[r²SCAN+rVV10] lone W adatom on H/Si(111) with every first-layer Si atom bearing one H, including any reaction with the surface (remark: this method missed its lab check; it reacts with the surface, and a lower structure may well be missing): binding energy against the free atom (positive if bound) = 4.70 eV